Computed values

* the reaction Mo((CH3)3CN)2(CH3NCH2)(N(CH3)2)* → Mo((CH3)3CN)2(N(CH3)2)* + CH3NCH2* on Mo/Si-terminated tetragonal MoSi2(110): harmonic transition-state theory on RPBE//rev-vdW-DF2 (remark: the barrier may be too low, as DFT didn't follow the whole path) log10 of the forward rate constant in s⁻¹ (200 °C) 11.9, log10 of the forward rate constant in s⁻¹ (300 °C) 12.1, log10 of the forward rate constant in s⁻¹ (400 °C) 12.3, log10 of the backward rate constant in s⁻¹ (300 °C, per site at unit coverages) -2.4